Simulation summary

We ran PBE spin-spin tensor on 3C-SiC:ClV⁺ with side Sn, back Sn and strain (%) = (0, +2, −2) and found that its axial ZFS parameter is 1485 MHz. We ran our DFT code (PBE, 216 sites) on the VV⁰ defect with one side-site and one back-site Ge atom in cubic SiC strained by (0%, +2%, −2%) and found that its axial ZFS parameter is 881.3 MHz, its A_iso(¹³C, C1) is 80.5 MHz and its electron–nuclear dipolar coupling b for the ¹³C nucleus at C1 is 21.3 MHz. We ran VASP (PBE) on NV (q = −1) in diamond in the strain state (−0.5%, −0.5%, −0.5%) and found that its axial ZFS parameter is 3041 MHz, its transverse ZFS E is 0.496 MHz, its A_iso(¹³C, C1) is 98.3 MHz and its electron–nuclear dipolar coupling b for the ¹³C nucleus at C1 is 26.6 MHz.